With GGA-PBE, we obtain for the (11-20) surface of zinc germanium dinitride (space group #160) (8.1 Å slab) an electron affinity of 5.07 eV. Calculations on the (111) surface of Cs2GeCl6 (space group Fm-3m) (22.8 Å film) with HSE06@PBE yield an electron affinity of 4.05 eV. With PBE+D3, we obtain for an isolated sheet of BiSbTe₃ (space group #12) (thickness 1 layer) an electron affinity of 4.17 eV. In experiments on Al2O3 (phase not stated), the electron affinity is 1.92 eV. With GGA-PBEsol, we obtain for the (100) surface of theta-Al2O3 (space group C2/m) (17.4 Å film) an electron affinity of 2.42 eV. With HSEsol, we obtain for the (110) surface of zinc-blende SiGe (7.9 Å layer with hydrogen surface passivation) an electron affinity of 3.20 eV. With HSE, we obtain for the (11-20) surface of CuGaSTe (space group R3m) (7.9 Å film) an electron affinity of 3.86 eV. When PbS (Fm-3m) is measured, the electron affinity is 4.6 eV (300 K). Calculations on the (110) surface of galena (lead sulphide) (12.7 Å slab) with GGA-PBE yield an electron affinity of 3.39 eV. Calculations on the (010) surface of Sr₃As₄ (space group #43) (13.3 Å slab) with HSE06@PBE yield an electron affinity of 2.50 eV. Calculations on an isolated sheet of CdCl2-type cadmium(II) bromide (space group #166) (2-layer) with DFT-LDA yield an electron affinity of 4.28 eV. Calculations on the (010) surface of PbZnS₂ (space group #8) (5.7 Å slab) with GGA-PBEsol (remark: doubtful: the cells may differ in a second way, such as a distortion that only some of them made, so their differences needn't come from the stated change) yield an electron affinity of 4.38 eV. Calculations on an isolated sheet of W₂S₃Se (space group #6) (thickness 1 layer) with PBE+D3(BJ) (remark: doubtful) yield an electron affinity of 3.87 eV. With HSE06@PBE, we obtain for the (100) surface of Ba₂ZrS₄ (space group #139) (9.9 Å slab) an electron affinity of 2.80 eV.